{"formula": "trigonal MgZn5S4Se2", "sg": "No. 156", "case": "at 2 GPa", "xc": "HSE06", "effective mass of electrons [m₀]": 0.19}
{"formula": "CsCl-type BaO", "sg": "Pm-3m", "xc": "r2SCAN", "remark": "doubtful", "effective mass of electrons [m₀]": 0.46, "observed": "BaO (phase not stated): electron mass 0.86 m_e (500 to 700 K, polaron, Hall mobility)"}
{"formula": "trigonal BaSr2Ti3O9", "sg": "No. 164", "case": "+2.4% biaxial strain in the (0001) plane", "xc": "PBEsol", "effective mass of electrons [m₀]": 0.56}
{"formula": "tetragonal HfZrSnO6", "sg": "No. 107", "xc": "r2SCAN", "effective mass of electrons [m₀]": 0.34}
{"formula": "rhombohedral Ga4AlPN6", "sg": "No. 146", "case": "on the lattice of Ga4AlBN6", "xc": "HLE17", "effective mass of electrons [m₀]": 0.93}
{"formula": "tetragonal Na2SiMoN4", "sg": "No. 82", "xc": "HSE06", "effective mass of electrons [m₀]": 1.66}
{"formula": "HfSnPtS6", "sg": "P3m1", "xc": "LDA", "effective mass of electrons [m₀]": 0.49}
{"formula": "palmierite-type Ba3P2O8", "xc": "r2SCAN", "effective mass of electrons [m₀]": 1.00}